tetragonal SrPbWMoO₈ (I4̄)
functional: r2SCAN
lowest zone-centre optic mode frequency (negative when imaginary): 66.20 cm^-1

tetragonal AgAl₃As₂Te₂ (P4̄m2), (100) in-plane biaxial strain of -0.8%
functional: r2SCAN
total energy per atom referenced to zero strain: 1.257 meV per atom
avg. in-plane stress (+ = tension): -0.955 GPa

orthorhombic TiWPtAl₃ (Amm2)
functional: r2SCAN
lowest zone-centre optic mode frequency (negative when imaginary): 113.5 cm^-1

rhombohedral ZnCd₄S₂Se₃ (R3m), (0001) in-plane biaxial strain of -2%
functional: r2SCAN
lowest zone-centre optic mode frequency (negative when imaginary): 23.67 cm^-1

orthorhombic HfMoGe₂ (Imm2)
functional: HSE06
V/N: 18.0 Å³ per atom

B5N3PAs (Imm2), +3% biaxial strain in the (100) plane
functional: B3PW91
calculated Eg^dir: 1.677 eV

SrMgZn3 (I-4m2)
functional: AM05+SOC
near-Fermi-level density of states (DOS, window half-width ≈ 0.2 eV): 0.549 states/eV per atom

hexagonal Ni₃Si (P6₃/mmc)
functional: r2SCAN+SOC
near-Fermi-level density of states (DOS, window half-width ≈ 0.2 eV): 0.578 states/eV per atom